Calculated properties

[RPBE on r2SCAN geometries] Mg on Zr's site in amorphous Ru50Zr50, mean over sites (remark: the same calculation in r2SCAN missed its lab check; a learned potential made the glass; only 1 site gave a value; sites were chosen for an easy hop of the host's atom): activation energy of the vacancy hop relative to Zr's own (barrier difference less binding) = -0.13 eV
[r²SCAN] substitutional titanium on an zirconium site in a-Cu50Zr50, avg. over sites (remark: this method missed its lab check; a learned potential made the glass; the electronic state varies in some hops; only 1 site gave a value; sites were chosen for an easy hop of the host's atom): activation energy of the vacancy hop relative to Zr's own (barrier difference less binding) = 0.47 eV
[RPBE on r2SCAN geometries] substitutional antimony on an zirconium site in a-Cu50Zr50, avg. over sites (remark: the same calculation in r2SCAN missed its lab check; a learned potential made the glass; only 1 site gave a value; sites were chosen for an easy hop of the host's atom): activation energy of the vacancy hop relative to Zr's own (barrier difference less binding) = 0.07 eV
[PBEsol on r2SCAN geometries] substitutional palladium on an zirconium site in a-ZrB2, avg. over sites (remark: not checked against measurements; a learned potential made the glass; some hops differ from the host atom's; some hops end in hardly any well; sites were chosen for an easy hop of the host's atom): activation energy of the vacancy hop relative to Zr's own (barrier difference less binding) = -0.84 eV